{"compound": "wurtzite ZnO", "space_group": "P63mc", "system": "Na on Zn's site next to S on O's site, charge 0, spin 1/2, about C3v symmetry, nucleus: Zn with 4 O at 1.94 to 2.01 Å, 5.04 Å from the atom with the most spin, mean of 3 alike", "method": "hybrid DFT (HSE06)", "remark": "this charge is never the stable one; the isotropic part lacks core polarization", "⁶⁷Zn principal hyperfine coupling constant (smallest in magnitude) [MHz]": -1.88, "⁶⁷Zn HFC tensor eigenvalue of intermediate magnitude [MHz]": -3.00, "zinc-67 hyperfine interaction along the principal axis of strongest coupling [MHz]": -3.02}
{"compound": "monoclinic-phase HfO2 (-111), bare prior to replacing O with 2 Cl (0.8 per square nanometre)", "system": "recoil ejection of Hf from the surface, kick along the outward normal to the Hf atom, which has 5 Hf-O and 2 Hf-Cl bonds to the surface and lies 1.77 Å below the highest atom, 1.31 nm² cell at 0 K, one trajectory after a recoil of 25.53 eV, the departing fragment being the kicked atoms with any ligands that hung on them, less any that have broken away", "method": "r2SCAN molecular dynamics", "height gained by the departing fragment at t = 9.94 fs [Å]": 0.52, "height gained by the departing fragment at t = 21 fs [Å]": 1.05, "height gained by the departing fragment at t = 33.33 fs [Å]": 1.58, "height gained by the departing fragment at t = 44.9 fs [Å]": 2.02, "height gained by the departing fragment at t = 61.12 fs [Å]": 2.55, "height gained by the departing fragment at t = 80.46 fs [Å]": 3.02}